Calculated properties

crystal  space group  method  remark  result
RbPb2P5O15  Pc  DFT-r2SCAN  -  dNN(P–O) 1.48 angstrom; dNN(Pb–O) 2.41 angstrom; dNN(Rb–O) 2.86 angstrom
Ca2Ir2Al3  C2/m  DFT-r2SCAN  -  Ir 5d electron count per atom (filled states) 8.4; iridium 5d band centre (filled states only, Fermi level at zero) -2.74 eV; Al 3p electron count per atom (filled states) 2.4; aluminum 3p band centre (filled states only, Fermi level at zero) -3.20 eV
Y2Cu2Sb  P4/mbm  DFT-r2SCAN  -  ε2^inter(3 eV) 14; ε2^inter(5 eV) 6.8
Sc6Au5Zn  Cmmm  DFT-r2SCAN  -  ε2^inter(0.5 eV) 104; ε2^inter(0.75 eV) 40; ε2^inter(1 eV) 18; ε2^inter(1.25 eV) 11; ε2^inter(1.5 eV) 9.5; ε2^inter(2 eV) 7.8
LaZrAsO  P4/nmm  DFT-r2SCAN  metallic, and in good metals electrons carry most of the heat  ratio of bulk to shear moduli (K/G) 2.16; longitudinal speed of sound 4.52 km s⁻¹; transverse wave speed cT 2.42 km s⁻¹; vm 2.70 km s⁻¹; Debye temperature 290 K; glass limit of κ_lat 0.68 W/m·K
Ba2ZnTeO6  Fm-3m  DFT-r2SCAN  -  ratio of bulk to shear moduli (K/G) 2.21; longitudinal speed of sound 5.54 km s⁻¹; transverse wave speed cT 2.94 km s⁻¹; vm 3.29 km s⁻¹; Debye temperature 411 K; glass limit of κ_lat 1.1 W/m·K
Cu13Au2  P-1  DFT-r2SCAN  -  density of states at the Fermi energy 0.28 per eV per atom
BSF  P21/m  r2SCAN+rVV10  -  absolute value of eQV_zz/h at the sulfur nucleus 11.7 MHz; highest NQR transition frequency for S 6.33 MHz; principal component of the electric field gradient at the fluorine site 14.9 ×10²¹ V/m²; EFG asymmetry parameter η at the F site 0.04
ScMgZrAg  P4mm  DFT-r2SCAN  -  V/N 21.2 Å³ per atom
Nb6AlSb  Pm-3  DFT-r2SCAN  -  L* 80; CIELAB a* 2; CIE 1976 b* coordinate 0.00; CIELAB chroma C* 2
antifluorite potassium selenide  Fm-3m  r2SCAN+rVV10  -  K 3p electron count per atom (filled states) 6.0; occupied K 3p band centre relative to the VBM -13.16 eV; Se 4p electron count per atom (filled states) 5.4; occupied Se 4p band centre relative to the VBM -0.21 eV
Co5RhO8  R-3m  r2SCAN+U  -  electron effective mass in the ab plane 0.99 m₀; effective electron mass in the c direction 1.1 m₀
NbNiZn2  I4/mmm  DFT-r2SCAN  -  Curie point 188 K; T_MFA 270 K; TCW 270 K; spin wave (SW) bandwidth WSW 363 meV
NpS2Cl2  C2/m  r2SCAN+rVV10  -  ratio of bulk to shear moduli (K/G) 1.89; longitudinal speed of sound 2.66 km s⁻¹; transverse wave speed cT 1.48 km s⁻¹; vm 1.65 km s⁻¹; Debye temperature 165 K; glass limit of κ_lat 0.35 W/m·K
YHBrCl  R3m  r2SCAN+rVV10  -  mean atoms-in-molecules (AIM) charge on Y 2.04 e; mean atoms-in-molecules (AIM) charge on H -0.64 e; mean atoms-in-molecules (AIM) charge on Br -0.67 e; mean atoms-in-molecules (AIM) charge on Cl -0.73 e
Ti2Co2Pt2ZnAl  P-4m2  DFT-r2SCAN  -  maximum ρλ over the transport axes 23.5 ×10⁻¹⁶ Ω m²
TaVSb4  Cm  DFT-r2SCAN  -  largest sphere-integrated spin magnetisation 0.47 Bohr magnetons
Ca2Mg3Ga  R-3m  DFT-r2SCAN  -  ε2^inter(3 eV) 6.4; ε2^inter(5 eV) 2.9
Pb4(BO3)2(SO4)  P21/c  DFT-r2SCAN  -  DOS effective mass md* of the conduction band 0.94 m₀; effective density of states for electrons at T = 300 K 2.3e+19 per cm³; ΔE to next CB 0.00 eV; hole eff. mass 2.7 m₀; valence-band density-of-states effective mass 4.7 m₀; effective DOS Nv (T = 300 K) 2.5e+20 per cm³
α-NiS  P63/mmc  r2SCAN shifted to the HSE06 gap  -  calculated excess of the optical onset over the energy gap 0.40 eV; direct-transition absorption onset at α = 10 × 10⁴ cm⁻¹ 2.64 eV; direct-transition absorption coefficient α(589 nm) 0.00 per μm; limiting efficiency of a 0.5-micrometre-thick solar cell based on the direct absorption spectrum 9.2 %
YBi2O4I  P4/mmm  DFT-r2SCAN  -  Y 4d electron count per atom (filled states) 1.1; occupied Y 4d band centre relative to the VBM -3.30 eV; Bi 6s electron count per atom (filled states) 1.7; occupied Bi 6s band centre relative to the VBM -8.68 eV; Bi 6p electron count per atom (filled states) 1.5; occupied Bi 6p band centre relative to the VBM -3.75 eV
CsHgGa2I8  P-3  r2SCAN+rVV10  -  V/N 41.7 Å³ per atom
RbSnGeTe3  Cmcm  r2SCAN+rVV10  -  Re εr at 633 nm wavelength 10; imaginary part of the dielectric function at 633 nm 8.9
BaMn3(PO4)3  Imma  r2SCAN+U  -  DOS effective mass md* of the conduction band 1.6 m₀; effective density of states for electrons at T = 300 K 5.3e+19 per cm³; energy separation to the next conduction band of the same spin 0.66 eV; absolute energy difference between the majority- and minority-spin conduction band edges 2.95 eV; hole eff. mass 4.6 m₀; valence-band density-of-states effective mass 2.5 m₀